Simulation summary

With r2SCAN, we obtain for YRhSn in Pnma a net spin moment of 0.0 μ_B/atom.

With r2SCAN, we obtain for CaIr4Ge4 in I422 a net spin moment of 0.0 μ_B/atom.